Simulation summary

L12 MnPt3 in Pm-3m, (111) facet, 15.6 Å thick layer / PBEsol / theoretical bandgap: 0.00 eV